DFT results

rev-vdW-DF2 run on monoclinic VSn2S4Se2 (C2/m, No. 12), nanosheet, 1 monolayer finished: work function φ = 6.02 eV
PET-OMAD-S (machine-learned potential) run on monoclinic Mg2Cd8S6TeSe3 (Pm, No. 6) finished: formation enthalpy = -0.69 eV atom⁻¹
HSE06 run on orthorhombic Na4LiI5 (Immm, No. 71) finished: calculated largest gap near E_F = 4.725 eV, calculated ε(lowest unoccupied) − ε(highest occupied) = 4.725 eV
PBEsol run on hexagonal Ta2MoN3 (P-6m2, No. 187), neutral molybdenum-on-tantalum antisite (Mo_Ta), calculated in a cell of 24 atoms finished: density of electronic states g(E) within roughly 0.4 eV on either side of the Fermi level = 0.365 states/eV per atom
r2SCAN run on Si4GeSn3 (P3m1), neutral Si vacancy (site 3 of 4), 32-atom cell finished: density of electronic states g(E) within roughly 0.4 eV on either side of the Fermi level = 0.130 states/eV per atom
LDA run on orthorhombic VPd5(1 0 0) surface (Cmmm, No. 65), thickness t = 3.8 Å finished: density of electronic states g(E) within roughly 0.2 eV on either side of the Fermi level = 1.085 states/eV per atom, spin polarization near E_F = 50.25 %, maximum site-projected spin moment = 0.983 μB
HSE06 run on tetragonal MgY2Au(1 1 0) surface (P4/mmm, No. 123), thickness t = 7.8 Å finished: density of electronic states g(E) within roughly 0.2 eV on either side of the Fermi level = 0.738 states/eV per atom
TASK run on hexagonal La3MnGa3Ge2 (P-62m, No. 189) (remark: not the ground state) finished: density of electronic states g(E) within roughly 0.2 eV on either side of the Fermi level = 0.384 states/eV per atom, spin polarization near E_F = 10.69 %, maximum site-projected spin moment = 3.888 μB